{"formula": "W(110) surface, no adsorbates or surface termination groups", "case": "reaction CoCp2 → Co(C5H5)* + C5H5* (dissociative adsorption), 1.13 nm² cell", "xc": "r2SCAN+rVV10", "remark": "this method missed its lab check on barriers; a higher saddle may lie on the way; the saddle covers only a later part of the step; the saddle covers only part of the step", "reverse barrier [eV]": 2.66}
{"formula": "α-cristobalite SiO2(101) with 4.9 single silanols per nm²", "case": "reaction O-Si(OEt)3* → O-SiH(OEt)2* + MeCH=O (β-hydride elimination; following O-H* + Si(OEt)4 → O-Si(OEt)3* + EtOH; the grafted Si is bonded to one O of the surface), 1.63 nm² cell", "xc": "ωB97M-V//r2SCAN+rVV10", "remark": "not checked against measurements", "reaction energy (to the separated products) [eV]": 2.33, "reaction energy (to the adsorbed products, before desorption) [eV]": 1.90, "desorption energy of the gaseous product [eV]": 0.44}
{"formula": "dititanium nitride", "sg": "P4_2/mnm", "case": "rhodium diffusion by exchange with a vacancy, on Ti's site, paired with a vacancy of Ti", "xc": "PBEsol on r2SCAN geometries", "remark": "the same calculation in r2SCAN missed its lab check", "activation energy of diffusion at a fixed vacancy concentration [eV]": 1.75}
{"formula": "Cl on O's site in amorphous In-Ga oxide (In:Ga = 3:1)", "case": "mean over sites", "xc": "HSE06", "remark": "a learned potential made the glass; not checked against measurements; a lower hop is often missed; one hop doesn't show how mobile it is", "lowest single-hop barrier (charge +1, Cl moves to another place) [eV]": 1.29}
{"formula": "4H-silicon carbide", "sg": "P6_3mc", "case": "Ti_{Si}-Mg_{Si}, on the quasi-cubic site of Si and the quasi-cubic site of Si, net spin 2 μB at charge 0 and 1 μB at charge -1", "xc": "HISS", "remark": "the spin is unsure; such barriers missed their lab check, and real ones can be far lower", "Marcus capture barrier (hole capture at charge -1) [eV]": 0.10}
{"formula": "a-GaZnO (Ga:Zn = 5:1)", "case": "O atom (of a hydroxyl; neighbours Ga at 1.90 Å (which has 4 O), Zn at 1.97 Å (4 O); H at 1.032 Å; 1.03 Å from the defect) at interstitial H (charge +1; as a hydroxyl; nearest metals Ga at 2.3 Å, Zn at 2.3 Å, Ga at 2.7 Å, Ga at 3.0 Å and Ga at 3.6 Å)", "xc": "LAK with a full core hole on r2SCAN geometries", "remark": "such values missed their lab check; a learned potential made the glass", "shift of the onset of the O K-edge absorption (relative to the same atom without the defect) [eV]": 1.06, "shift of the centroid of the O K-edge absorption (relative to the same atom without the defect) [eV]": 1.24}
{"formula": "gallium(III) nitride", "case": "Si_{Ga}-Li_{Ga}, charge 0, Cs symmetry, local vibrational mode: the 9th highest of 11, in a phonon gap", "xc": "r2SCAN", "remark": "its lab check passed, but had no case like this", "isotope shift of the harmonic wavenumber (³⁰Si in place of ²⁸Si at the defect's Si) [cm-1]": -5.9}
{"formula": "gas-phase dissociative electron attachment e⁻ + CrO2Et2 → Cr(O)Et2 + O⁻", "xc": "PBE0-D3(BJ)//ωB97X-D3(BJ)", "remark": "not checked against measurements; the double hybrid and the other functionals disagree", "thermochemical threshold energy at 0 K [eV]": 3.55}
{"formula": "HZO", "sg": "Pc", "case": "H_{i}-Ta_{Hf}, an ordered alloy, in its lowest form at each charge", "xc": "DD-r2SCAN", "remark": "not checked against measurements", "lowest principal value of the elastic dipole (positive if it expands the crystal) (charge 0) [eV]": -4.2, "middle principal value of the elastic dipole (positive if it expands the crystal) (charge 0) [eV]": -1.1, "highest principal value of the elastic dipole (positive if it expands the crystal) (charge 0) [eV]": 0.5}
{"formula": "encounter complex of Ti(CH3)Cl3 and (CH3)3CNH2 in the gas-phase protolysis yielding Ti((CH3)3CNH)(CH3)Cl2 and HCl", "case": "singlet", "xc": "ωB97X-D3(BJ)", "Ti-Cl distance (bond that the reaction breaks) [Å]": 2.28, "Ti-Cl Mayer bond order (bond that the reaction breaks)": 1.01, "H-N distance (bond that the reaction breaks) [Å]": 1.02, "H-N Mayer bond order (bond that the reaction breaks)": 0.94, "Ti-N distance (bond that the reaction forms) [Å]": 2.22, "Ti-N Mayer bond order (bond that the reaction forms)": 0.48}
{"formula": "HfO2 (Pca2₁) doped with Ti at 12.5% of the cation sublattice", "case": "(111) film at -2% biaxial strain, one quasi-random Hf28Ti4O64 cell, uniform polarization reversal with oxygen crossing the cation planes, through Pbcm", "xc": "r2SCAN", "remark": "not checked against measurements", "switching barrier [meV per formula unit]": 129.8, "energy of the reversed state relative to the start, with the dopants left in place [meV per formula unit]": -4.8, "spontaneous polarization (half the charge switched along c) [μC/cm²]": 68.8}
{"formula": "otherwise hydrogen-terminated diamond (110)", "case": "reaction C2H2(g) → C2H2* (addition to dangling bonds; one C atom bonds to the bare site) at a bare C atom, a neighbouring C bears H, 1.07 nm² cell", "xc": "r2SCAN+rVV10", "remark": "not checked against measurements", "adsorption energy before reaction (negative if bound) [eV]": -0.24, "reaction energy (from the separated reactants to the product) [eV]": -0.48}
{"formula": "amorphous In-Ga oxide (In:Ga = 1:5)", "case": "O atom (bonded to 3 Ga at 1.81 to 1.88 Å), defect-free, quenched sample 8", "xc": "r2SCAN", "remark": "such values missed their lab check; a learned potential made the glass", "quadrupole coupling C_Q of ¹⁷O [MHz]": 5.92, "field-gradient asymmetry η": 0.11}
{"formula": "tungsten disilicide", "sg": "I4/mmm", "case": "self-supporting film (orientation (110), thickness 2.95 nm), 13 atomic layers", "xc": "r2SCAN", "density of states at the Fermi level [states/(eV atom)]": 0.229}
{"formula": "splitting of surface-bound Si2H6 into 2 surface-bound SiH3 fragments on ruthenium(10-15) with a pre-existing silicon coverage of 5.9 atoms per nm²", "case": "1.35 nm² cell", "xc": "harmonic transition-state theory on optB88-vdW//rev-vdW-DF2", "remark": "the same calculation in rev-vdW-DF2 missed its lab check on clean surfaces' barriers", "log10 of the backward rate constant in s⁻¹ (300 °C, per site at unit coverages)": -1.6, "log10 of the reaction probability per collision from the gas (300 °C)": 0.0}
{"formula": "silicon", "case": "Te_{Si}-Pt_{Si}, in its lowest form at each charge", "xc": "DD-r2SCAN", "lowest principal value of the elastic dipole (positive if it expands the crystal) (charge +1, Fermi level at the valence band top) [eV]": -0.9, "middle principal value of the elastic dipole (positive if it expands the crystal) (charge +1, Fermi level at the valence band top) [eV]": 7.0, "highest principal value of the elastic dipole (positive if it expands the crystal) (charge +1, Fermi level at the valence band top) [eV]": 15.3}
{"formula": "amorphous In-Zn oxide (In:Zn = 5:1)", "case": "O atom (bonded to 4 In; 3.30 Å from the defect) at an O vacancy with one H 2.1 Å away (charge -1; as H on metal; the missing O was bonded to 3 In; the metals nearest to the vacant site are In at 1.7 Å, In at 1.8 Å, In at 2.2 Å, In at 3.6 Å and In at 3.9 Å)", "xc": "r2SCAN", "remark": "not checked against measurements; a learned potential made the glass; the structure isn't a minimum in HSE06; metals trap two of the electrons, and in HSE06 such forms are almost never as stable as charge +1; without the cell's charged background, about 0.2 eV higher per unit of positive charge; with the core hole its sign may differ", "initial-state O 1s binding-energy shift (relative to its element's mean in the defect-free film) [eV]": -0.10, "initial-state O 1s binding-energy shift (relative to the same atom without the defect) [eV]": -0.16}
{"formula": "amorphous InGaZnO4 with 6.9 OH per nm²", "case": "reaction O-SiCl3* + H2O → O-SiCl2(OH)* + HCl (co-reactant's ligand exchange; following O-H* + SiCl4 → O-SiCl3* + HCl; the grafted Si is bonded to one O of the surface), 1.16 nm² cell", "xc": "rev-vdW-DF2//r2SCAN+rVV10", "remark": "not checked against measurements; one patch of a glass that a learned potential made", "adsorption energy before reaction (negative if bound) [eV]": -0.76, "reaction energy (from the separated reactants to the separated products) [eV]": -0.23, "reaction energy (from the separated reactants to the separated products, at the best site found) [eV]": -0.44, "reaction energy (from the separated reactants to the adsorbed products, before desorption) [eV]": -0.51, "desorption energy of the gaseous product [eV]": 0.28}
{"formula": "a-InZnO (In:Zn = 1:3)", "case": "Zn atom (bonded to 4 O; 3.68 Å from the defect) at an O vacancy (charge +2; the missing O was bonded to 1 In and 2 Zn; nearest metals Zn at 2.2 Å, In at 2.2 Å, Zn at 2.2 Å, Zn at 2.5 Å and Zn at 2.8 Å)", "xc": "r2SCAN", "remark": "such values missed their lab check; a learned potential made the glass", "quadrupole coupling C_Q of ⁶⁷Zn [MHz]": 19.9, "field-gradient asymmetry η": 0.77}
{"formula": "C adatom on the Ir(111) surface with an initial O areal density of 5.8 nm⁻²", "case": "1.03 nm² cell", "xc": "rev-vdW-DF2", "shortest bond from adsorbate C to surface Ir [Å]": 1.94}
{"formula": "cadmium selenide", "sg": "P6_3mc", "case": "wurtzite structure, in shear on (10-10) along [-12-10], other stresses relaxed", "xc": "r2SCAN", "lowest phonon frequency (over a small supercell's wavevectors without the translations, negative if imaginary, at 24.5% shear strain) [THz]": 0.76}
{"formula": "AlH(CH3)2 on RuAl(100), Al termination, precovered with 2.5 (EtCp) per nm²", "case": "1.61 nm² cell", "xc": "r2SCAN+rVV10//rev-vdW-DF2", "remark": "the same calculation in rev-vdW-DF2 missed its lab check on clean surfaces; the layer rearranges into a higher form than its reference, and a lower one may exist; the search may have missed a lower arrangement of the layer; the clean surface's cell may differ in width", "change in adsorption energy from the clean surface (positive if weaker) [eV]": 0.68}
{"formula": "h-BN-like ZnS with 33.3% Ca substitution on the cation sublattice, layers constrained to be planar", "case": "stress-free, one quasi-random Zn32Ca16S48 cell", "xc": "PBEsol", "remark": "not checked against measurements", "lattice constant a [Å]": 4.217, "lattice constant c [Å]": 5.589}
{"formula": "corundum-type gallia", "case": "F_{i}, charge -1", "xc": "HSE06", "on-site force constant of F (softest direction) [eV/Å²]": 9.5, "on-site force constant of F (intermediate direction) [eV/Å²]": 9.5, "on-site force constant of F (stiffest direction) [eV/Å²]": 25.8}
{"formula": "GaAlSb2", "sg": "P-4m2", "case": "Ru_{Ga}, an ordered alloy", "xc": "HSE06", "remark": "a charge may not be stable", "lowest stable charge [e]": -2}
{"formula": "amorphous In-Ga oxide (In:Ga = 2:1)", "case": "O atom (bonded to 4 In; 3.05 Å from the defect) at interstitial H (charge -1; as a hydroxyl; nearest metals In at 2.6 Å, In at 2.6 Å, Ga at 2.8 Å, Ga at 2.9 Å and In at 2.9 Å)", "xc": "r2SCAN", "remark": "not checked against measurements; a learned potential made the glass; it may ionize in a larger cell; metals trap two of the electrons, and in HSE06 such forms are almost never as stable as charge +1; includes a lasting rearrangement of the glass; without the cell's charged background, about 0.2 eV higher per unit of positive charge; with the core hole its sign may differ", "initial-state O 1s binding-energy shift (relative to its element's mean in the defect-free film) [eV]": 0.09, "initial-state O 1s binding-energy shift (relative to the same atom without the defect) [eV]": -0.07}
{"formula": "tungsten diselenide", "case": "recoil event initiated on the tungsten sublattice, 2H polytype, bonded to 6 Se, 150-atom cell at 0 K, at r2SCAN+rVV10's lattice, kicked about 3° off the line of one of its bonds, away from that neighbour, 42° from pointing at a bonded neighbour, 47° from the c axis, on a line that passes 1.4 Å from the Se atom 3.9 Å ahead, one trajectory after a recoil of 24.8 eV", "xc": "PBEsol on r2SCAN geometries", "remark": "not checked against measurements", "potential energy over the perfect crystal's (at the trajectory's highest frame) [eV]": 18.58}
{"formula": "S-doped monoclinic HfO2 (P21/c) with S on 1.56% of anion sites", "case": "stress-free, Hf32O63S cell", "xc": "HSE06", "remark": "not checked against measurements", "theoretical band gap (counting any defect levels) [eV]": 4.80}
{"formula": "MgO", "sg": "Fm-3m", "case": "Ag on Mg's site, charge +1, spin 1, about Oh symmetry, nucleus: O with 5 Mg at 2.11 to 2.13 Å and 1 Ag at 2.15 Å, 2.15 Å from the atom with the most spin, mean of 6 alike", "xc": "HSE06", "isotropic ¹⁷O hyperfine coupling a [MHz]": -26.1, "axial ¹⁷O hyperfine coupling b (A∥ = a + 2b) [MHz]": -16.7, "quadrupole coupling eQVzz/h of ¹⁷O [MHz]": -4.70, "field-gradient asymmetry η": 0.00, "net spin on the atom (in its Voronoi cell) [electrons]": 0.189, "net s spin on the atom (in its PAW sphere) [electrons]": 0.008}
{"formula": "bare tetragonal SrTiO3(001), SrO-ended", "case": "ordered monolayer of the carboxylic acid C13H26O2 (R-COOH → RCOO* + H*, R = dodecyl, H* on a surface anion), 4.95 molecules per nm², 3 per cell", "xc": "r2SCAN+rVV10 on rev-vdW-DF2 geometries", "remark": "not checked against measurements; includes a rearrangement of the surface", "reaction energy per molecule (from the uncoated surface and the gas, negative if favourable) [eV]": -3.11}
{"formula": "monoclinic ZrO2", "sg": "P21/c", "case": "Cl on O's site next to Nb on Zr's site, charge -1, spin 1/2, on the O site with 3 Zr at a mean 2.09 Å, about C1 symmetry, nucleus: Nb with 6 O at 2.12 to 2.34 Å and 1 Cl at 2.39 Å, part of the defect and with the most spin", "xc": "HSE06", "remark": "transition-metal guests' couplings missed their lab check; much of the isotropic part may be the PAW potential's error; the PAW potential put a test molecule's isotropic part far off; the orbital term is left out, and may be large", "isotropic ⁹³Nb hyperfine coupling a [MHz]": -308}
{"formula": "SiCl4* → SiCl3* + Cl* step on Si-terminated CoSi2(111) at a CH2CHCH2 precoverage of 6.3 nm⁻²", "case": "1.12 nm² cell", "xc": "harmonic transition-state theory on RPBE//rev-vdW-DF2", "remark": "the barrier may be too high, as the path starts above the reactants' lowest state; the surface itself rearranges; the layer rearranges into a higher form than its reference, and a lower one may exist; the search may have missed a lower arrangement of the layer; the barrier may be too low, as DFT didn't follow the whole path; may be too fast, as any rise to the separated fragments isn't counted", "log10 of the reaction probability per collision from the gas (300 °C, if the layer doesn't block it)": -33.0}